BaCu2GeSe2S2 (Ama2) / r2SCAN meta-GGA / E_f: -0.90 eV atom⁻¹
Ti4Al2Bi (#69) / r2SCAN meta-GGA / largest atomic magnetic moment: 0.76 μ_B / net magnetization: 0.33 T / abs(P(E_F)): 2 % / energy of the lowest non-ferromagnetic order relative to the ferromagnetic state: 5 meV per magnetic atom
α-germanium(II) selenide (#62) / r²SCAN+D4 / interlayer slip barrier per unit area: 5.80 meV Å⁻²
Ti5N4 (#164) / r2SCAN meta-GGA / shear modulus: 148 GPa / Young's modulus (Y): 371 GPa; vs experiment: TiN0.8 (alloy, Fm-3m): Young's modulus 408 GPa (film, 298 K, approximate composition, 5 um magnetron-sputtered coating on steel, nanoindentation)